Simulation summary

the gas-phase dissociative ionization e⁻ + InMe(OH) → In(OH)⁺ + CH3 + 2 e⁻ was studied in ωB97M-V//ωB97X-D3(BJ) (remark: not checked against measurements), where its 0 K thermochemical threshold energy equals 9.76 eV.
O vacancy with 2 added F atoms near the amorphous HfO2/amorphous In2O3 interface (2.4 Å into the amorphous In2O3 from interface 1) was studied in HISS (remark: one site in one model; a lower structure may be missing; not checked against measurements), where its ΔE_pass relative to F2 molecules, EF at mid-gap of a-In2O3 (negative = exothermic) equals -4.80 eV and its passivation reaction energy ΔE (reactants 2 HF, product H2, negative if exothermic), EF at amorphous In2O3 midgap equals 1.28 eV.
The band of the Si-I stretch of I bonded to Si (mixed with the skeletal bend at SiH2 bonded to I and O; one mode per cell) at the reacting site after the step O-H* + SiH2I2 → O-SiH2I* + HI on α-cristobalite SiO2(101) with 4.9 single silanols per nm² (1.6 nm² cell) was studied in r²SCAN+rVV10 (remark: such values missed their lab check in r2SCAN+rVV10; the product may have lower forms; less sure, as it couples to atoms that were held), where its wave number (harmonic) equals 355 cm⁻¹ and its harmonic frequency with H replaced by D equals 345 cm⁻¹.
As on O's site in wurtzite ZnO in P63mc (charge -1, no free-carrier scattering, 1e20 defects/cm³, averaged over directions) was studied in PBEsol (partly with r²SCAN force constants) + T-matrix and Boltzmann transport (remark: the same calculation in r2SCAN missed its lab check on dopants that give free carriers; the defect's scattering is probably a little low), where its LTC at 300 K with a 20 nm boundary MFP equals 8.12 W/m·K, its LTC at 300 K with a 100 nm boundary MFP equals 13.6 W/m·K and its LTC at 300 K with a 1000 nm boundary MFP equals 19.5 W/m·K.
Within ωB97M-V//ωB97X-D3(BJ), the gas-phase ion-pair formation e⁻ + ScMe2(OH) → ScMe2⁺ + OH⁻ + e⁻ (remark: not checked against measurements) is found to have a 0 K thermochemical threshold energy of 9.82 eV.
The reaction MoOCl4 → MoOCl3* + Cl* at a full inhibitor layer of acetylacetone (enol) (bound by Hacac → C5H7O2* + ½ H2; 3.3 per nm²) on Mo(110) (clean surface) (1.54 nm² cell) was studied in r²SCAN+rVV10 (remark: not checked against measurements; a product has no bond to the surface, and might desorb), where its E(adsorbed products) − E(separated reactants) equals -1.73 eV.
Within r²SCAN+rVV10, a wurtzite-type Al0.67Sc0.33N(0001) capacitor with Ti-terminated TiN(111) electrodes at zero bias (10 cation planes thick, ordered alloy with zigzag chains of the rarer cation, rock-salt TiN strained to fit the film, abrupt single-domain model) (remark: not checked against measurements; the electrode is strained by up to 5.6%) is found to have a ratio of the out-of-plane polarization in the middle of the film to that of the bulk of 105 %.
SiCl3I* dissociation to SiCl3* + I* on Si-terminated RhSi(011), a MnP-type structure indexed with b < a < c was studied in harmonic transition-state theory on rev-vdW-DF2 (remark: this method missed its lab check on barriers; only an estimate, as no saddle converged), where its log10(kf/s⁻¹) at 200 °C equals 11.0, its log10(kf/s⁻¹) at 300 °C equals 11.3, its log10(kf/s⁻¹) at 400 °C equals 11.5, its log10 kb (s⁻¹ per site, unit coverages) at 300 °C equals -0.7 and its log10 of the reactive sticking probability at 300 °C equals -0.2.
Within DFT-r2SCAN, an O atom (bonded to 1 In, 1 Ga and 1 Zn; 3.90 Å from the defect) at interstitial H (charge -1; as H on metal; nearest metals In at 1.9 Å, In at 1.9 Å, Zn at 2.7 Å, In at 3.2 Å and In at 3.3 Å) in a-InGaZnO (In:Ga:Zn = 3:2:1) (remark: such values missed their lab check; a learned potential made the glass; usually not the lowest form at this charge) is found to have a ¹⁷O quadrupole coupling constant (C_Q) of 5.03 MHz and an EFG tensor asymmetry of 0.20.
A Zn atom (bonded to 5 O; to 4 O without the defect; 3.89 Å from the defect) at interstitial H (charge -1; as a hydroxyl; nearest metals In at 2.6 Å, Zn at 2.6 Å, Ga at 3.0 Å, Ga at 3.0 Å and Ga at 3.1 Å) in amorphous InGaZnO4 of low density (5.24 g/cm³) was studied in HSE06 on r²SCAN geometries (remark: such values missed their lab check; a learned potential made the glass; metals trap two of the electrons, and in HSE06 such forms are almost never as stable as charge +1; the sign means little, as η is near 1), where its C_Q(⁶⁷Zn) equals -22.6 MHz.
Within HSE06 on r²SCAN+rVV10 geometries, a slab model of the tetragonal ZrO2 (110) surface (P42/nmc, free-standing, 4 cation layers) (indexed on a 3.6 × 3.6 × 5.2 Å cell, bare, held to its symmetry) (remark: this method missed its lab check; keeps its phase only while its symmetry is held; the k-mesh can miss a band edge) is found to have a depth of the bulk valence band maximum below the average of the two surface vacuum levels of 8.92 eV.
Si dangling bond back-bonded to one Ge, one O and one Si near the interface of HfO2/SiO2 on Si0.75Ge0.25(001) pseudomorphically strained to Si (0.6 Å into the Si0.75Ge0.25 from interface 1, the upper (001) face of Si0.75Ge0.25 against SiO2, total charge 0, reaction: Si• + HCl → Si-Cl + H) was studied in DFT-HSE06 (remark: one path at one site in one model; the released atom ends up bonded, not free; an end point may not be fully relaxed; not checked against measurements), where its total-energy change from separated reactants to separated products equals 0.79 eV.